## iron diarsenide (FeAs<sub>2</sub>) (Pnnm, orthorhombic)
r²SCAN results
mass density: 7.48 g/cm³
atomization energy per atom: 3.61 eV atom⁻¹
density of states at the Fermi energy: 0.07 per eV per atom
experimental value: density 7.4 g/cm³ (loellingite)

## Fe<sub>2</sub>CuCa<sub>3</sub>O<sub>7</sub> (Pmc2<sub>1</sub>, orthorhombic)
r2SCAN+U results
magnetization M: 0.00 μB per atom

## Ru<sub>4</sub>B (Cm, monoclinic)
r²SCAN results
mass density: 11.35 g/cm³
energy relative to the most stable decomposition products: 48 meV/atom
atomization energy per atom: 6.37 eV atom⁻¹
density of states at the Fermi energy: 0.60 per eV per atom

## InBa (Cmcm, orthorhombic)
PBEsol results
calculated band gap: 0.00 eV

## Ti<sub>3</sub>AlYCa<sub>3</sub>O<sub>12</sub> (Pc, monoclinic), (101) surface plane
r²SCAN results
γ<sub>surf</sub>: 1.39 J/m2

## Nb<sub>11</sub>Ge<sub>4</sub> (C2/m, monoclinic), nonmagnetic calculation
r²SCAN results
ΔH<sub>f</sub>: -0.41 eV atom⁻¹

## Rh2PdSi3 (Pnma)
r²SCAN results
ΔH<sub>f</sub>: -0.76 eV atom⁻¹

## BiTeF (P3m1, trigonal)
r²SCAN results
volume: 25.9 Å³/atom